- amorphous InGaZnO4 of low density (4.75 g/cm³), O atom (bonded to 2 Ga and 1 Zn at 1.81 to 1.97 Å), defect-free, quenched sample 7: DFT (r2SCAN) (remark: such values missed their lab check; a learned potential made the glass) C_Q (e²qQ/h) of ¹⁷O 4.70 MHz, quadrupolar asymmetry 0.55
- amorphous oxide with a metal composition of In:Ga:Zn = 5:1:3, O atom (bonded to 2 In, 1 Ga and 1 Zn; 2.86 Å from the defect) at an O vacancy holding two H (charge 0; as two H on metals; the missing O was bonded to 2 In and 1 Zn; nearest metals In at 2.1 Å, In at 2.1 Å, Zn at 2.2 Å, In at 3.2 Å and Zn at 3.2 Å): DFT (r2SCAN) (remark: such values missed their lab check; a learned potential made the glass) C_Q (e²qQ/h) of ¹⁷O -1.34 MHz, quadrupolar asymmetry 0.24